Computed values

When a neutral missing O atom in MgCr₂O₄ (I4₁/amd, no. 141) (28 atoms per supercell) is calculated with PBE+U, the net spin moment of the cell is 0.000 μB and the largest spin moment on one atom is 3.205 μB.
When Cl replacing S (site 2 of 2) in SnPtS₂Se₂ (P3m1, no. 156) (substitution level 1/8) is calculated with PBE+D3(BJ) (remark: doubtful), the net spin moment of the cell is 0.298 μB and the largest spin moment on one atom is 0.027 μB.
When a neutral missing Al atom in zincblende AlP (32 atoms per supercell) is calculated with GGA-PBE (remark: doubtful: the moment doesn't fit the electron count, so bands are partly filled on this k-mesh), the net spin moment of the cell is 1.889 μB and the largest spin moment on one atom is 0.170 μB.
We ran optB88-vdW on Sb substituting for Ge (site 1 of 6) in SnSiGe2 (P3m1) (1 in 18) (remark: doubtful) and found that its net spin moment of the cell is 0.238 μB and its largest spin moment on one atom is 0.008 μB.
We ran PBEsol+U on N replacing O (next to 1 W) in ordered W₀.₅Mo₀.₅O₃ (P4mm, no. 99) (substitution level 1/24) and found that its net spin moment of the cell is 1 μB and its largest spin moment on one atom is 0.379 μB.
We ran LDA on a neutral Te-on-Bi antisite defect (site 1 of 3) in Bi₃SbS₂Te₄ (Cm, no. 8) (30 atoms per supercell) (remark: doubtful) and found that its net spin moment of the cell is 0.333 μB and its largest spin moment on one atom is 0.102 μB.
We ran HSEsol on a neutral Li interstitial in 2H-SiC (P63mc) (36-atom cell) (remark: doubtful) and found that its net spin moment of the cell is 0.248 μB and its largest spin moment on one atom is 0.004 μB.
We ran GGA-PBE on N replacing O (site 2 of 4) in ordered LuTa₀.₅Nb₀.₅O₄ (P2, no. 3) (substitution level 1/16) and found that its net spin moment of the cell is 1 μB and its largest spin moment on one atom is 0.471 μB.
We ran GGA-PBEsol on N replacing O (site 2 of 2) in GaAlO₃ (R3, no. 146) (substitution level 1/24) and found that its net spin moment of the cell is 0.999 μB and its largest spin moment on one atom is 0.496 μB.
We ran GGA-PBEsol on a neutral missing La atom in rhombohedral LaAlO₃ (40 atoms per supercell) (remark: doubtful: the moment doesn't fit the electron count, so bands are partly filled on this k-mesh) and found that its net spin moment of the cell is 1.484 μB and its largest spin moment on one atom is 0.062 μB.
When a neutral missing Sc atom in Sc₂InN₃ (Immm, no. 71) (30 atoms per supercell) is calculated with GGA-PBE (remark: doubtful: the moment doesn't fit the electron count, so bands are partly filled on this k-mesh), the net spin moment of the cell is 1.549 μB and the largest spin moment on one atom is 0.182 μB.
We ran LDA on Ag replacing Si in SiO₂ (I4₁/amd, no. 141) (substitution level 1/10) and found that its net spin moment of the cell is 1 μB and its largest spin moment on one atom is 0.364 μB.
When a neutral Mg vacancy (6-fold site) in Mg2TiSiO6 (Cm) (30-atom cell) is calculated with GGA-PBE (remark: doubtful: the moment doesn't fit the electron count, so bands are partly filled on this k-mesh), the net spin moment of the cell is 1.408 μB and the largest spin moment on one atom is 0.448 μB.
When P replacing O (site 4 of 4) in MgTa₂O₆ (Pmn2₁, no. 31) (substitution level 1/24) is calculated with GGA-PBEsol, the net spin moment of the cell is 1 μB and the largest spin moment on one atom is 0.321 μB.
We ran rev-vdW-DF2 on a neutral Mo-on-Te antisite defect (site 3 of 3) in MoVSeTe₃ (P3m1, no. 156) (24 atoms per supercell) (remark: doubtful) and found that its net spin moment of the cell is 2.65 μB.
We ran GGA-PBEsol on a neutral Al vacancy (site 1 of 3) in ScAl3O6 (R3) (40-atom cell) and found that its net spin moment of the cell is 3 μB and its largest spin moment on one atom is 0.237 μB.
When a neutral missing Na atom in O3-NaRhO₂ (R-3m, no. 166) (28 atoms per supercell) is calculated with GGA-PBEsol, the net spin moment of the cell is 0.976 μB and the largest spin moment on one atom is 0.102 μB.
We ran HSE06 on a neutral missing In atom in In₂GaAs₃ (Cm, no. 8) (30 atoms per supercell) and found that its net spin moment of the cell is 3 μB and its largest spin moment on one atom is 0.336 μB.
We ran LDA on O replacing F (1-fold site) in TlAlF₄ (P4/mmm, no. 123) (12.5% O substitution) (remark: doubtful: the moment doesn't fit the electron count, so bands are partly filled on this k-mesh) and found that its net spin moment of the cell is 0.601 μB and its largest spin moment on one atom is 0.406 μB.
When a neutral Ta-on-Zn antisite (site 1 of 2) in Zn3Ta2O8 (C2/c) (26-atom cell) is calculated with GGA-PBEsol (remark: doubtful: the moment doesn't fit the electron count, so bands are partly filled on this k-mesh), the net spin moment of the cell is 0.545 μB and the largest spin moment on one atom is 0.195 μB.
When Zn replacing Al (site 3 of 3) in ordered In₀.₅Al₀.₅Se (Cm, no. 8) (16.7% Zn substitution) is calculated with r2SCANh, the net spin moment of the cell is 1 μB and the largest spin moment on one atom is 0.110 μB.
When B replacing Si in GeSiN₂O (P2₁, no. 4) (25% B substitution) is calculated with GGA-PBEsol, the net spin moment of the cell is 1 μB and the largest spin moment on one atom is 0.190 μB.
When Sb replacing Te in ordered GaTe₀.₂₅Se₀.₂₅S₀.₅ (P3m1, no. 156) (substitution level 1/4) is calculated with rev-vdW-DF2 (remark: doubtful: the moment doesn't fit the electron count, so bands are partly filled on this k-mesh), the net spin moment of the cell is 0.556 μB and the largest spin moment on one atom is 0.103 μB.
We ran r²SCAN on a neutral missing Ga atom (site 2 of 2) in YGa₄AlN₆ (Cm, no. 8) (36 atoms per supercell) and found that its net spin moment of the cell is 3 μB and its largest spin moment on one atom is 0.575 μB.